Simulation summary

PET-MAD-S 1.6 (machine-learned potential) gives ordered Sc<sub>0.25</sub>In<sub>0.75</sub>N (space group Pm-3m, no. 221) (-1.2% uniaxial deformation along [111]) a V/N of 12 Å^3/atom.

SevenNet-0 (machine-learned potential) predicts that MnFePt (space group P3m1, no. 156) (remark: not the ground state) has a V/N of 13 Å^3/atom.

rVV10 predicts that rock-salt ZrN (space group Fm-3m) has a compression modulus of 242 GPa. Experimentally, ZrN (Fm-3m) has a bulk modulus of 249 GPa (cubic rocksalt).

DFT (PBEsol) gives ordered Sn<sub>0.125</sub>Si<sub>0.875</sub>C (space group Pm, no. 6) a calculated minimum direct energy gap of 1.522 eV.

DFT (PBEsol) gives orthorhombic NiGe (-0.8% uniaxial deformation along [100]) a d<sub>max</sub> from Ni to its first coordination shell of 2.778 Å and a mean ε<sub>trans</sub> of 0.302 %.

PBE+D3(BJ) predicts that Na6O2ClBr (space group P4/mmm) has a V/N of 18 Å^3/atom.

optB88-vdW predicts that rhombohedral GeSb<sub>2</sub>Te<sub>4</sub> (remark: doubtful: it includes the strain energy of another functional's geometry) has a formation energy of 0.0 eV atom⁻¹. In experiments on it, the formation enthalpy is -79.14 kJ/mol (layered tetradymite-like, 298 K, silver-saturated, extrapolated from 455-505 K, EMF of galvanic cells).

SevenNet-0+D3(BJ) (machine-learned potential) gives Ta<sub>2</sub>O<sub>5</sub> (space group Pmmn, no. 59) (ε<sub>biax</sub> = -0.75% in the (100) plane) (remark: doubtful) a strain energy of 2.434 meV/atom and a direction-averaged in-plane stress σ<sub>ip</sub> (positive for tension) of -3.769 GPa.

DFT (PBEsol) predicts that a sheet of Hf2TiSnS8 (+3.2% biaxial strain in its plane) has an avg. NN distance r<sub>NN</sub> of 2.495 Å, a thickness t measured between outermost atomic centres of 3.077 Å, a minimum first-shell distance around Ti of 2.425 Å and a d<sub>max</sub> from Ti to its first coordination shell of 2.473 Å.

DFT (PBEsol) predicts that Mg2ZnO3 (space group I4/mmm) (+1.5% biaxial strain in the (001) plane, other dimensions held) has a min. optical phonon freq. at Γ (imag. as negative) of 153.0 cm-1, a mean electronic dielectric constant ε<sub>∞</sub> of 3.903, a direction-averaged n(0) of 1.976 and a birefringence (n<sub>e</sub> − n<sub>o</sub>) of -0.035.

DFT (PBEsol) gives BaSnCO (space group P3m1) an a-axis lattice constant of 3.776 Å, a c of 6.561 Å, a ρ of 5.823 g/cm^3, an avg. NN distance r<sub>NN</sub> of 2.226 Å, a minimum first-shell distance around Ba of 2.408 Å and a d<sub>max</sub> from Ba to its first coordination shell of 2.408 Å.

DFT (PBE) gives Tb<sub>3</sub>MnB<sub>7</sub> (space group Cmcm, no. 63) a formation energy of -0.6 eV atom⁻¹.

PET-OMat-S (machine-learned potential) predicts that NbNiSi (space group F-43m, no. 216) has a compression modulus of 181 GPa.

DFT-LDA predicts that MoP<sub>2</sub> (space group Cmc2<sub>1</sub>, no. 36) ([100], [010] shear strain component = +3%) has a density of states within about 0.2 eV of the Fermi energy of 0.164 states/eV per atom, a strain energy of 5.254 meV/atom and a τ of 3.935 GPa.

PBE+U predicts that Sr<sub>2</sub>Y<sub>2</sub>Ni<sub>4</sub>O<sub>11</sub> (space group Cmmm, no. 65) has a V/N of 12 Å^3/atom.

DFT (PBE) gives an ultrathin sheet of GaAsSe<sub>2</sub>Te (lattice fixed to that of ScAsSe<sub>2</sub>Te) (remark: doubtful) an E<sub>vac</sub> − E<sub>CBM</sub> of 5.3 eV.

MACE-MPA-0+D3(BJ) (machine-learned potential) gives YSc<sub>2</sub>N<sub>3</sub> (space group P-3m1, no. 164) (ε<sub>biax</sub> = -1.6% in the (0001) plane) a strain energy of 8.620 meV/atom and a direction-averaged in-plane stress σ<sub>ip</sub> (positive for tension) of -7.176 GPa.

r2SCAN+rVV10 predicts that ordered Sn<sub>0.5</sub>Ge<sub>0.25</sub>Si<sub>0.25</sub> (space group P-4m2, no. 115) has a min. optical phonon freq. at Γ (imag. as negative) of 60.88 cm-1.

HSE06@PBE gives an ultrathin sheet of ordered W<sub>0.5</sub>Mo<sub>0.5</sub>Te<sub>2</sub> a calculated minimum direct energy gap of 1.675 eV.

CHGNet 0.3.0 (machine-learned potential) gives wurtzite AlSb (space group P63mc) (+3% shear strain between [1-100] and [0001]) a strain energy of 0.283 meV/atom and a τ of 0.134 GPa.

r2SCAN+rVV10+SOC predicts that SnZnS<sub>2</sub> (space group P-6m2, no. 187) has a formation energy of -0.6 eV atom⁻¹.

EAM (force field) predicts that TaW6 (space group C2/m) (-3.6% biaxial strain in the (001) plane) has a strain energy of 68.65 meV/atom and a direction-averaged in-plane stress σ<sub>ip</sub> (positive for tension) of -19.10 GPa.

PBEsol+D3(BJ) gives stishovite (SiO<sub>2</sub>) an energy relative to the P6322 phase of -186.3 meV/atom.

DFT (PBEsol) predicts that Cd<sub>3</sub>SeTe<sub>2</sub> (space group I-4m2, no. 119) (ε<sub>biax</sub> = +1.6% in the (001) plane) has a strain energy of 1.878 meV/atom and a direction-averaged in-plane stress σ<sub>ip</sub> (positive for tension) of 0.630 GPa.